Calculated properties

* ordered Mo₀.₇₅W₀.₂₅S₂ (space group Imm2), biaxially strained by +0.5% in the (010) plane: GFN1-xTB (tight binding) (remark: doubtful: it relaxed to a cell whose proportions differ from the given one's by over 8%) hole mass (harmonic mean over directions) 0.916 m_e, energy relative to the unstrained cell 0.549 meV/atom, mean in-plane stress, positive in tension 0.983 GPa